{"formula": "CsO (011) deposited on AlInN2 (100) [wurtzite (11-20)]", "xc": "r²SCAN+rVV10", "interfacial work of separation [J/m²]": 0.516, "d_min (film–substrate) [angstrom]": 2.23, "interface dipole potential step ΔV [eV]": -2.18}
{"formula": "Ti2O3 (0001) deposited on cubic CdSe (111)A", "xc": "r²SCAN+rVV10 with HSE06 band edges", "remark": "this method failed a lab check: a barrier's change between two metals on one substrate", "n-type barrier height [eV]": -0.418, "p-type barrier height [eV]": 1.81}
{"formula": "ThNiSn (110) deposited on Si (110)", "xc": "r²SCAN+rVV10", "interfacial work of separation [J/m²]": 2.41, "d_min (film–substrate) [angstrom]": 2.35, "interface dipole potential step ΔV [eV]": -1.63}
{"formula": "Ni3B (001) deposited on MgCN2 (01-12)", "xc": "r²SCAN+rVV10", "remark": "this method failed a lab check: work of separation", "interfacial work of separation [J/m²]": 1.22}